Calculated properties

monoclinic HfO₂(-111) hydroxylated with 2.3 nm⁻² terminal OH and 2.3 nm⁻² bridging OH, recoil ejection of Hf from the surface, kick along the outward normal to the Hf atom, which has 6 Hf-O bonds to the surface and lies 2.28 Å below the highest atom, 1.31 nm² cell at 0 K, one trajectory after a recoil of 22.24 eV by r2SCAN molecular dynamics (remark: may be off, as the trajectory didn't conserve energy well) → gain in potential energy (at 11.8 fs) 2.10 eV, gain in potential energy (at 22.3 fs) 4.71 eV, gain in potential energy (at 34.3 fs) 7.22 eV, gain in potential energy (at 49.3 fs) 9.00 eV, gain in potential energy (at 65.8 fs) 11.23 eV, gain in potential energy (at 85.3 fs) 13.09 eV
H at an interstitial site in a-In₂O₃, 180-atom sample no. 4 by HSE06 + transition-state theory with r2SCAN prefactors (remark: a learned potential made the glass; the activation energy is too high, to judge by measurements) → log10 of the diffusivity's Arrhenius prefactor in cm²/s (charge +1, 100 to 400 °C) -0.9
amorphous Ga-Zn oxide (Ga:Zn = 2:1), O atom (neighbours Ga at 1.80 Å (which has 4 O), Zn at 1.88 Å (4 O), Ga at 2.02 Å (5 O)), defect-free, quenched sample 1, 1 eV broadening, energy scale calibrated to ZnO's measured peak by r2SCAN with half a core hole (remark: such values missed their lab check; a learned potential made the glass) → onset of the O K-edge absorption (where the cross-section reaches 0.25 Mb) 532.40 eV, centroid of the O K-edge absorption (over 528 to 548 eV) 539.38 eV, peak energy of the O K-edge absorption (1st of 3 peaks) 534.9 eV, peak energy of the O K-edge absorption (2nd of 3 peaks) 538.8 eV, peak energy of the O K-edge absorption (3rd of 3 peaks) 544.2 eV
CaF₂ (111), reaction Ca* + F* + HCOOH(g) → Ca(HCOO)* + HF(g) at a top Ca atom (originally bonded to 7 F), 1.52 nm² cell by ωB97M-V//r2SCAN+rVV10 (remark: not checked against measurements) → reaction energy of the ligand's uptake 0.13 eV
β-Si₃N₄(0001) with surface densities of 6.0 nm⁻² for NH₂ and 6.0 nm⁻² for NH, band of the scissor of NH2 bonded to Si (2 modes per cell) at the reacting site after the step N-H* + RuCp2 → N-Ru(C5H5)* + CpH, 1.5 nm² cell by rev-vdW-DF2 (remark: not checked against measurements; the product may have lower forms) → infrared intensity (per cell, field normal to the surface) 9.4 km/mol
gaseous SiF, name: fluorosilylidyne radical by binary-encounter-Bethe (BEB) theory on G0W0 levels//ωB97X-D3(BJ) (remark: not checked against measurements) → electron-impact ionization rate coefficient (Maxwellian electrons, kT = 2 eV) 4.5e-16 m³/s, electron-impact ionization rate coefficient (Maxwellian electrons, kT = 3 eV) 2.3e-15 m³/s, electron-impact ionization rate coefficient (Maxwellian electrons, kT = 5 eV) 1e-14 m³/s, electron-impact ionization rate coefficient (Maxwellian electrons, kT = 10 eV) 4e-14 m³/s
regular In-O bond in the near-interface region of Al₂O₃ on the cation-terminated (001) surface of In₀.₅Ga₀.₅As, 0.5 Å into the amorphous Al2O3 from interface 1, the upper cation-terminated (001) face of In0.5Ga0.5As against Al2O3, total charge 0, reaction: among the atoms of In-O + HF, a step that breaks In-O and F-H and forms O-H by r2SCAN+rVV10 + transition-state theory with a kT/h prefactor (remark: one path at one site in one model; a more direct path may be much lower; not checked against measurements) → log10 of the zero-point-corrected reverse rate per second (at 125 °C) -0.2, log10 of the zero-point-corrected reverse rate per second (at 400 °C) 5.4
ordered In₀.₁₂₅Al₀.₈₇₅N (space group Cm), Mn incorporated on the In sublattice (Mn_In), an ordered alloy by r2SCAN → Bader charge of the Mn atom (defect charge +2) 1.68 e, Bader charge of the Mn atom (defect charge +1) 1.62 e, Bader charge of the Mn atom (defect charge 0) 1.49 e, Bader charge of the Mn atom (defect charge -1) 1.27 e
the aqueous cleavage of the Si-O bond of Si(OH)2-O in the ring Si(OH)2O(SiH2O)3 (a cluster model of SiO2) by water (helped by NH3), 3 further explicit waters, etchant at 1 mol/L, associative path by LC-ωPBE-D3(BJ)/SMD//B3LYP-D4 (remark: this method missed its lab check; the change with temperature is unreliable) → log10 of the Eyring rate per bond in s⁻¹ (80 °C, 1 mol/L of etchant) 2.0
diamond cubic Si (space group Fd-3m), Mg in an interstitial position (Mgᵢ), charge +1, spin 1/2, about Td symmetry, nucleus: Si with 4 Si at 2.35 to 2.36 Å, 7.09 Å from the atom with the most spin, mean of 12 alike by PBEsol on HSE06 geometries (remark: probably depends on the cell's size; sensitive to the k-mesh) → net spin on the atom (in its Voronoi cell) 0.005 electrons
wurtzite AlN (space group P6₃mc), Hf–Hf complex (Hf_Al–Hf_Al), charge -1, spin 1/2, about Cs symmetry, nucleus: N with 2 Al at 1.77 to 1.83 Å and 2 Hf at 2.09 Å, 2.09 Å from the atom with the most spin by r2SCAN on HSE06 geometries (remark: in a test radical the isotropic part was over 25% off the all-electron value) → isotropic ¹⁴N hyperfine coupling a 4.79 MHz, axial ¹⁴N hyperfine coupling b (A∥ = a + 2b) 2.01 MHz
HfSiO₄ (space group I4₁/amd), B–Si complex (B_Si–Si_Hf), in its lowest form at each charge by r2SCAN (remark: the supercell may bias an open shell's anisotropy; not checked against measurements) → lowest principal value of the elastic dipole (positive if it expands the crystal) (charge -2, Fermi level at the valence band top) -8.7 eV, middle principal value of the elastic dipole (positive if it expands the crystal) (charge -2, Fermi level at the valence band top) -3.0 eV, highest principal value of the elastic dipole (positive if it expands the crystal) (charge -2, Fermi level at the valence band top) -0.1 eV
ordered ZnSe₀.₂₅S₀.₇₅ (space group P-43m), Sb incorporated on the Zn sublattice (Sb_Zn), an ordered alloy by DD-RSH-CAM → emission width at 300 K (hole capture at charge 0) 0.43 eV
perovskite CaTiO3 with 4 Pb for Ca in 8 formula units, one quasi-random cell, stress-free, space group P42mc by r2SCAN+rVV10 (remark: not checked against measurements; functionals give different forms of the perovskite cell; one mode may be slightly unstable) → effective coordination number of Pb 7, largest displacement of Pb from its ideal site 0.48 Å, mean bond length of Ti 1.901 Å, shortest bond of Ti 1.772 Å, effective coordination number of Ti 4.8, largest displacement of Ti from its ideal site 0.36 Å
a bilayer of GaSe-type Ga2SSe (S-Ga-Ga-Se from the bottom) on HfS2 sliding from AbC AbbA to AbC BccB stacking, sites lettered from the bottom, anions in capitals, strained to a common lattice by rev-vdW-DF2 (remark: not checked against measurements) → lattice constant 3.654 Å, change in the electrostatic potential step (vacuum above minus below) -0.8 mV, switchable 2D polarization (half the magnitude of the change in the vertical dipole per area) 0.004 pC/m
amorphous indium gallium zinc oxide with an atomic ratio of In:Ga:Zn = 2:1:1, O atom (bonded to 1 In, 1 Ga and 1 Zn; 2.80 Å from the defect) at interstitial H (charge -1; as a hydroxyl; nearest metals Zn at 2.4 Å, Zn at 2.4 Å, Ga at 2.8 Å, In at 2.9 Å and Ga at 3.0 Å) by r2SCAN (remark: not checked against measurements; a learned potential made the glass; it may ionize in a larger cell; metals trap two of the electrons, and in HSE06 such forms are almost never as stable as charge +1; without the cell's charged background, about 0.2 eV higher per unit of positive charge; with the core hole its sign may differ) → initial-state O 1s binding-energy shift (relative to its element's mean in the defect-free film) -0.22 eV, initial-state O 1s binding-energy shift (relative to the same atom without the defect) -0.06 eV